Calculated properties

With DFT-r2SCAN, we obtain for YIr2Si2 (P4/nmm, #129) a rate of change of the top mode's frequency with pressure of 4.3 cm-1/GPa, a Gruneisen parameter of the highest phonon mode of 1.82, a lowest Grüneisen parameter among modes from 50 cm-1 upward of -0.5 and a modulus of volume elasticity of 194 GPa.
With DFT-r2SCAN, we obtain for Sc3MgC (Pm-3m, #221) a rate of change of the top mode's frequency with pressure of 7.6 cm-1/GPa, a Gruneisen parameter of the highest phonon mode of 1.77, a lowest Grüneisen parameter among modes from 50 cm-1 upward of 0.43 and a modulus of volume elasticity of 88 GPa.
With r²SCAN+rVV10, we obtain for Au2O(SeO3)2 (Pba2, #32) a rate of change of the top mode's frequency with pressure of 2.4 cm-1/GPa, a Gruneisen parameter of the highest phonon mode of 0.11, a lowest Grüneisen parameter among modes from 50 cm-1 upward of -0.28 and a modulus of volume elasticity of 37 GPa.
Calculations on Nd2Cu2Cd (Cmmm, #65) with DFT-r2SCAN yield a rate of change of the top mode's frequency with pressure of 3.3 cm-1/GPa, a Gruneisen parameter of the highest phonon mode of 1.08, a lowest Grüneisen parameter among modes from 50 cm-1 upward of 1.08 and a modulus of volume elasticity of 60 GPa.
Calculations on Ba2MgB6O12 (R-3, #148) with DFT-r2SCAN yield a rate of change of the top mode's frequency with pressure of 4.9 cm-1/GPa, a Gruneisen parameter of the highest phonon mode of 0.20, a lowest Grüneisen parameter among modes from 50 cm-1 upward of -0.17 and a modulus of volume elasticity of 62 GPa.
Calculations on Sc2Co3Si (P63/mmc, #194) with DFT-r2SCAN yield a rate of change of the top mode's frequency with pressure of 5.1 cm-1/GPa, a Gruneisen parameter of the highest phonon mode of 1.93, a lowest Grüneisen parameter among modes from 50 cm-1 upward of 0.51 and a modulus of volume elasticity of 136 GPa.
With DFT-r2SCAN, we obtain for Ta2GaC MAX phase a rate of change of the top mode's frequency with pressure of 3.4 cm-1/GPa, a Gruneisen parameter of the highest phonon mode of 1.05, a lowest Grüneisen parameter among modes from 50 cm-1 upward of 0.9 and a modulus of volume elasticity of 209 GPa.
With DFT-r2SCAN, we obtain for beta-silicon triboride a rate of change of the top mode's frequency with pressure of 7.5 cm-1/GPa, a Gruneisen parameter of the highest phonon mode of 1.14, a lowest Grüneisen parameter among modes from 50 cm-1 upward of -0.84 and a modulus of volume elasticity of 163 GPa.
With DFT-r2SCAN, we obtain for Mn4Al13Si4 (F-43m) a rate of change of the top mode's frequency with pressure of 6.8 cm-1/GPa, a Gruneisen parameter of the highest phonon mode of 1.47, a lowest Grüneisen parameter among modes from 50 cm-1 upward of 1.1 and a modulus of volume elasticity of 104 GPa.
Calculations on post-perovskite NaCoF3 with r²SCAN+U yield a rate of change of the top mode's frequency with pressure of 7.7 cm-1/GPa, a Gruneisen parameter of the highest phonon mode of 1.14, a lowest Grüneisen parameter among modes from 50 cm-1 upward of 0.18 and a modulus of volume elasticity of 70 GPa.
Calculations on TaGe2 (P6222) with DFT-r2SCAN yield a rate of change of the top mode's frequency with pressure of 2.4 cm-1/GPa, a Gruneisen parameter of the highest phonon mode of 1.54, a lowest Grüneisen parameter among modes from 50 cm-1 upward of 1.2 and a modulus of volume elasticity of 162 GPa.
With DFT-r2SCAN, we obtain for SrAl2Ge2 (P-3m1, #164) a rate of change of the top mode's frequency with pressure of 5.9 cm-1/GPa, a Gruneisen parameter of the highest phonon mode of 1.15, a lowest Grüneisen parameter among modes from 50 cm-1 upward of 0.9 and a modulus of volume elasticity of 61 GPa.
Calculations on Lu2ZrO5 (Cmcm, #63) with DFT-r2SCAN yield a rate of change of the top mode's frequency with pressure of 5.9 cm-1/GPa, a Gruneisen parameter of the highest phonon mode of 1.31, a lowest Grüneisen parameter among modes from 50 cm-1 upward of -5.1 and a modulus of volume elasticity of 159 GPa.
Calculations on Re3P4 (C2/m, #12) with DFT-r2SCAN yield a rate of change of the top mode's frequency with pressure of 2.9 cm-1/GPa, a Gruneisen parameter of the highest phonon mode of 1.25, a lowest Grüneisen parameter among modes from 50 cm-1 upward of 0.45 and a modulus of volume elasticity of 196 GPa.
With DFT-r2SCAN, we obtain for L12 Cu3Al a rate of change of the top mode's frequency with pressure of 4.0 cm-1/GPa, a Gruneisen parameter of the highest phonon mode of 1.97, a lowest Grüneisen parameter among modes from 50 cm-1 upward of 1.97 and a modulus of volume elasticity of 151 GPa.
With DFT-r2SCAN, we obtain for Y2HfO5 (Cmcm, #63) a rate of change of the top mode's frequency with pressure of 6.0 cm-1/GPa, a Gruneisen parameter of the highest phonon mode of 1.29, a lowest Grüneisen parameter among modes from 50 cm-1 upward of -7.8 and a modulus of volume elasticity of 153 GPa.
With DFT-r2SCAN, we obtain for Heusler Au2ZrIn (Fm-3m) a rate of change of the top mode's frequency with pressure of 2.8 cm-1/GPa, a Gruneisen parameter of the highest phonon mode of 2.90, a lowest Grüneisen parameter among modes from 50 cm-1 upward of 2.6 and a modulus of volume elasticity of 138 GPa.
Calculations on SrCuBi (P63/mmc, #194) with r²SCAN+rVV10 yield a rate of change of the top mode's frequency with pressure of 5.8 cm-1/GPa, a Gruneisen parameter of the highest phonon mode of 1.60, a lowest Grüneisen parameter among modes from 50 cm-1 upward of -1.4 and a modulus of volume elasticity of 46 GPa.
With DFT-r2SCAN, we obtain for Cr2As (P4/nmm, #129) a rate of change of the top mode's frequency with pressure of 4.5 cm-1/GPa, a Gruneisen parameter of the highest phonon mode of 1.38, a lowest Grüneisen parameter among modes from 50 cm-1 upward of 1.0 and a modulus of volume elasticity of 82 GPa.
Calculations on Sc3MgO (Pm-3m, #221) with DFT-r2SCAN yield a rate of change of the top mode's frequency with pressure of 10.5 cm-1/GPa, a Gruneisen parameter of the highest phonon mode of 2.30, a lowest Grüneisen parameter among modes from 50 cm-1 upward of 0.53 and a modulus of volume elasticity of 90 GPa.
Calculations on MgZn7O8 (P3m1) with DFT-r2SCAN yield a rate of change of the top mode's frequency with pressure of 5.5 cm-1/GPa, a Gruneisen parameter of the highest phonon mode of 1.46, a lowest Grüneisen parameter among modes from 50 cm-1 upward of -1.9 and a modulus of volume elasticity of 147 GPa.
With DFT-r2SCAN, we obtain for chromium phosphide (Pnma, #62) a rate of change of the top mode's frequency with pressure of 7.2 cm-1/GPa, a Gruneisen parameter of the highest phonon mode of 1.56, a lowest Grüneisen parameter among modes from 50 cm-1 upward of 0.47 and a modulus of volume elasticity of 85 GPa.
Calculations on Ag2InAlSe4 (I-4, #82) with r²SCAN+rVV10 yield a rate of change of the top mode's frequency with pressure of 8.2 cm-1/GPa, a Gruneisen parameter of the highest phonon mode of 1.35, a lowest Grüneisen parameter among modes from 50 cm-1 upward of -0.1 and a modulus of volume elasticity of 58 GPa.
Calculations on Remeika phase La3Ru4Sn13 with DFT-r2SCAN yield a rate of change of the top mode's frequency with pressure of 3.8 cm-1/GPa, a Gruneisen parameter of the highest phonon mode of 1.59, a lowest Grüneisen parameter among modes from 50 cm-1 upward of 0.4 and a modulus of volume elasticity of 92 GPa.